We ran HSE on Na₂Li₂MoO₄ in C2/m, #12 (remark: doubtful) and found that its calculated energy band gap is 1.46 eV.
We ran PET-MAD-S 1.6+D3(BJ) (machine-learned potential) on C₅H₄N₂Se₂ in P2₁/m, #11 (-1% (010) biaxial strain) and found that its volume is 11.6 A^3/atom.